Computed values

Task: estimate the DFT-PBEsol result for Ga₂InNi₃ (P6/mmm) (compare: mixture).
Answer: PBEsol equilibrium volume 14.63 Å³/atom and PBEsol formation energy -0.361 eV/atom

Task: estimate the DFT-PBEsol result for ordered BeTe₀.₅Se₀.₅ (I-42d) (compare: mixture).
Answer: PBEsol equilibrium volume 19.32 Å³/atom and PBEsol formation energy -0.553 eV/atom

Q: What does DFT-PBEsol give for Be₂Zr (P6/mmm) (compare: mixture)?
A: The PBEsol equilibrium volume is 13.33 Å³/atom and the PBEsol formation energy is -0.158 eV/atom.

Task: estimate the DFT-PBEsol result for Al₄Si₃O₁₂ (I-42d) (compare: mixture).
Answer: PBEsol equilibrium volume 9.41 Å³/atom and PBEsol formation energy -2.968 eV/atom

Task: estimate the DFT-PBEsol result for BiRbO₃ (Pm-3m) (compare: structure).
Answer: PBEsol equilibrium volume 15.37 Å³/atom and PBEsol formation energy -1.109 eV/atom

Task: estimate the DFT-PBEsol result for NiGeO₃ (P2₁/c) (compare: mixture).
Answer: PBEsol equilibrium volume 10.93 Å³/atom, PBEsol formation energy -1.247 eV/atom and maximum atomic moment m_max at the PBEsol level 1.54 μB